DFT results

| Compound | System | Theory | Remark | (0/-1) charge transition level above the VBM of GaN [eV] |
|---|---|---|---|---|
| an N dangling bond (backed by three Ga) with added F near the interface of Si3N4 on the polar faces of GaN | 1.0 Å into the GaN from interface 2, the N face, (000-1), of GaN against Si3N4 | HSE06 | one site in one model; a lower structure may be missing; the passivant doesn't stay bonded at the defect; the defect moves or rebonds away from this site; a nearby site is lower; a lower state of another sort isn't counted; its depth differs with its charge; this method missed its lab check | 1.04 |